Computed values

orthorhombic La$_{2}$CuSbSe$_{4}$S (No. 62) by derived from perturbation theory for the dielectric response (r2SCAN) -> mean Born dynamical charge on Sb 5.62 e, maximum principal refractive index n$_{max}$ 3.78
orthorhombic Ac$_{2}$CuSbSe$_{5}$ (No. 62) by derived from perturbation theory for the dielectric response (r2SCAN) -> mean Born dynamical charge on Sb 5.04 e, maximum principal refractive index n$_{max}$ 3.46